Calculated properties

- AlInPAs [Pmm2, orthorhombic], (001)-plane biaxial strain: -1.5%: GGA-PBEsol distance from Al to its farthest first-shell neighbor 2.447 Å, relative change in the (001) interplanar spacing 1.618 %